First-principles data

Within r2SCAN+rVV10, Be substituting for Ru in hcp Ru [P63/mmc] (1 in 36) is found to have an energy of substitution of 0.63 eV.
The (100) surface of SrTcO3 [C2/m] (6.1 Å film) was studied in LDA (remark: doubtful: it includes the strain energy of another functional's geometry), where its E$_{surf}$ equals 0.64 J/m².
CdZn$_{4}$SSe$_{4}$ [I$\bar{4}$m2] was studied in PET-MAD-S 1.6 (machine-learned potential), where its frequency of the lowest Γ-point optical mode (negative values denote imaginary frequencies) equals 40.84 cm^-1.
Within HSEsol, NbSn2 [I4/mcm] is found to have a calculated energy gap of 0.00 eV. Experiment gives NbSn2 (Fddd) a band gap of 0 eV (a metal, no gap).
Within r2SCAN+rVV10, a free-standing 2D crystal of PbSnSSe [Pm] (number of layers: 2) (remark: doubtful) is found to have an E$_{vac}$ − E$_{VBM}$ of 5.18 eV.
A neutral Pd antisite on the Ni site (site 3 of 3) in PdNi$_{3}$Se$_{6}$ [R3] (30 atoms per supercell) was studied in r²SCAN, where its electronic DOS in a window of about ±0.4 eV centered on the Fermi energy equals 0.542 states/eV per atom.
Li$_{3}$AgCu$_{2}$P$_{2}$S$_{8}$ [C2] was studied in PET-OMat-S+D3(BJ) (machine-learned potential), where its volume equals 18.3 A^3/atom.
the Ta$_{2}$VC$_{2}$(11$\bar{2}$0) surface [R$\bar{3}$m] (film 7.7 angstroms in thickness) was studied in r2SCAN+SOC, where its electronic DOS in a window of about ±0.2 eV centered on the Fermi energy equals 0.616 states/eV per atom.
Within r²SCAN, Y$_{5}$Mo$_{2}$S$_{12}$ [C2/m] (remark: doubtful: a missing or small moment may come from starting with too little spin, or none) is found to have an electronic DOS in a window of about ±0.4 eV centered on the Fermi energy of 0.317 states/eV per atom.
the TiTaMo$_{2}$(001) surface [Cmcm] (film 4.5 angstroms in thickness) was studied in HSE, where its calculated energy gap equals 0.00 eV.
Within GAM, Y$_{4}$IrTe$_{3}$ [Cmmm] is found to have an electronic DOS in a window of about ±0.4 eV centered on the Fermi energy of 0.593 states/eV per atom.
A N-on-S substitution (site 1 of 2) in Y$_{4}$SiSeS$_{2}$ [P2/m] (12.5% N substitution) was studied in LDA, where its electronic DOS in a window of about ±0.4 eV centered on the Fermi energy equals 0.313 states/eV per atom.
Within r²SCAN, a neutral Cd-site vacancy (site 1 of 3) in ordered CdS$_{0.8}$Se$_{0.2}$ [R$\bar{3}$m] (30 atoms per supercell, pure elements as reference) is found to have an E$_{f}$ of 3.13 eV.
Within vdW-DF3-opt1, a Se-on-N substitution (site 2 of 5) in Hf$_{3}$ZrTiN$_{5}$ [R3m] (substitution level 1/20) (remark: doubtful: it includes the strain energy of another functional's geometry) is found to have an energy of substitution of 5.47 eV.
The (010) surface of ScHfGe4 [Amm2] (5.7 Å film) was studied in HSE (remark: doubtful: the cells may differ in a second way, such as a distortion that only some of them made, so their differences needn't come from the stated change), where its electronic DOS in a window of about ±0.2 eV centered on the Fermi energy equals 0.539 states/eV per atom.
Within GGA-PBEsol, SnSi$_{5}$Ge$_{8}$ [Cm] is found to have an energy relative to the composition-weighted average of Sn$_{3}$Ge$_{4}$ and Si$_{3}$Ge$_{4}$ in their C2/m forms of 15.91 meV atom⁻¹.
Within PET-OMat-S (machine-learned potential), Sc$_{4}$ZrRh$_{5}$ [P4/mmm] (remark: without LO-TO splitting) is found to have a top zone-centre optical mode of 327 cm^-1.
An Ag-on-Cu substitution (site 1 of 2) in permingeatite (Cu$_{3}$SbSe$_{4}$) (substitution level 1/12) was studied in MS-PBEl (remark: doubtful: it includes the strain energy of another functional's geometry), where its energy of substitution equals 0.18 eV.
Within r2SCAN+D3(BJ), a neutral Zr-site vacancy (site 1 of 3) in Zr$_{10}$Si$_{7}$ [P$\bar{3}$1m] (34 atoms per supercell) is found to have an electronic DOS in a window of about ±0.4 eV centered on the Fermi energy of 0.550 states/eV per atom.
Within HSE, an Y-on-La substitution (next to 4 Fe and 10 Sn) in La$_{3}$Fe$_{2}$Sn$_{7}$ [P2/m] (substitution level 1/6) is found to have an electronic DOS in a window of about ±0.4 eV centered on the Fermi energy of 0.412 states/eV per atom and a spin polarization near the Fermi level of -34.23 %.
Ti5In2Bi [I4/mmm] was studied in PET-OMat-S (machine-learned potential), where its formation energy from the elements equals -0.13 eV/atom.
Within GGA-PBEsol, the Z-phase NbCrN(101) surface (film 8.3 angstroms in thickness) is found to have a workfunction of 4.22 eV.
Within MS2, Te2SeSO8 [Cm, monoclinic] (remark: doubtful: it includes the strain energy of another functional's geometry) is found to have an energy relative to the composition-weighted average of TeSeO$_{4}$ and TeSO$_{4}$ in their Ima2 forms of -0.486 meV atom⁻¹.
Within MACE-MPA-0 (machine-learned potential), an In-on-B substitution in cubic BN (substitution level 1/27) is found to have an energy of substitution of 10.36 eV.
Within GGA-PBEsol, Hf4GeC2P [P-6m2] is found to have an electronic DOS in a window of about ±0.4 eV centered on the Fermi energy of 0.317 states/eV per atom.
The (110) surface of La2IrPd [P4/mmm] (7.6 Å film) was studied in PET-OMAD-S (machine-learned potential), where its E$_{surf}$ equals 0.84 J/m².
The (010) surface of Pb2Cd2S3Te [Cm] (8.2 Å film) was studied in GGA-PBEsol, where its E$_{vac}$ − E$_{CBM}$ equals 3.53 eV.
Within r²SCAN, the Zr$_{2}$Pt$_{2}$GaBi(110) surface [I$\bar{4}$2d] (film 11.2 angstroms in thickness) is found to have an avg. NN distance r$_{NN}$ of 2.642 Å, a geometric slab thickness excluding atomic radii of 9.684 Å and a shortest interatomic distance of 2.577 Å.
Ga replacing Ni (GaNi) in barium nickel trioxide [P6_3mc] (site fraction 1/6) was studied in GGA-PBEsol, where its energy of substitution equals -1.14 eV.
Within r²SCAN, Hf$_{7}$TiTa$_{4}$Fe$_{4}$ [C2/m] is found to have a volume of 17.6 A^3/atom.
AgIn2SbTe2 [Cmc21] was studied in PET-OMat-S (machine-learned potential), where its volume equals 36.1 A^3/atom.
A neutral As vacancy (site 1 of 2) in Ca8As5S [I-4] (28-atom cell, from the pure elements) was studied in PET-MAD-S 1.6 (machine-learned potential), where its E$_{f}$ equals 1.57 eV.